Computed values

[r²SCAN+rVV10 with HSE06 band edges] orthorhombic CuS5Sb2Sc (Cmc2_1, no. 36), interstitial H, optimal growth conditions for forming the defect: formation energy with Fermi level at valence band top (charge +1) = 0.48 eV, formation energy with Fermi level at valence band top (charge -1) = 2.52 eV
[r²SCAN with HSE06 band edges] cubic N12OP6Zn4 (I-43m, no. 217), C-for-O substitution, assuming phase equilibrium with the bulk decomposition products: formation energy with Fermi level at valence band top (charge +2) = 3.75 eV, formation energy with Fermi level at valence band top (charge +1) = 3.14 eV, formation energy with Fermi level at valence band top (charge 0) = 3.87 eV, formation energy with Fermi level at valence band top (charge -1) = 5.50 eV, formation energy with Fermi level at valence band top (charge -2) = 8.35 eV
[r²SCAN+rVV10 with HSE06 band edges] orthorhombic ordered In0.2Al0.8Sb (Imm2, no. 44), missing In atom, optimal growth conditions for forming the defect (remark: further charges may be stable): formation energy with Fermi level at valence band top (charge +1) = 2.29 eV, formation energy with Fermi level at valence band top (charge -2) = 3.31 eV, formation energy with Fermi level at valence band top (charge -3) = 4.27 eV
[r²SCAN with HSE06 band edges] hexagonal BBi3O9Te (P6_3, no. 173), O self-interstitial, optimal growth conditions for forming the defect: formation energy with Fermi level at valence band top (charge +2) = 1.04 eV, formation energy with Fermi level at valence band top (charge +1) = 1.77 eV, formation energy with Fermi level at valence band top (charge 0) = 2.50 eV, formation energy with Fermi level at valence band top (charge -1) = 4.39 eV, formation energy with Fermi level at valence band top (charge -2) = 5.99 eV
[r²SCAN+rVV10 with HSE06 band edges] rhombohedral CsPrS2 (R-3m, no. 166), Pr self-interstitial, optimal growth conditions for forming the defect: formation energy with Fermi level at valence band top (charge +3) = -3.63 eV, formation energy with Fermi level at valence band top (charge +2) = -1.52 eV, formation energy with Fermi level at valence band top (charge +1) = 0.97 eV, formation energy with Fermi level at valence band top (charge 0) = 3.72 eV, formation energy with Fermi level at valence band top (charge -1) = 6.97 eV
[r²SCAN with HSE06 band edges] β-strontium orthosilicate (P2_1/c, no. 14), La-for-Sr substitution, Wyckoff position 4e (0.31, 0.16, 0.08), at the chemical potential limit most favorable to the defect (remark: further charges may be stable): formation energy with Fermi level at valence band top (charge +1) = -3.81 eV
[r²SCAN+rVV10 with HSE06 band edges] trigonal ordered ZnTe0.5Se0.5 (P3m1, no. 156), Al-for-Zn substitution, Wyckoff 1b, x = 1/3, y = 2/3, z = 0.47, at the chemical potential limit most favourable to the defect: formation energy with Fermi level at valence band top (charge +1) = -0.69 eV, formation energy with Fermi level at valence band top (charge 0) = 0.79 eV
[r²SCAN with HSE06 band edges] Na2Li(NH2)3 (P42/m), Li vacancy, in equilibrium with the phases into which the crystal would decompose (remark: further charges may be stable): formation energy with Fermi level at valence band top (charge 0) = 2.08 eV, formation energy with Fermi level at valence band top (charge -1) = 3.72 eV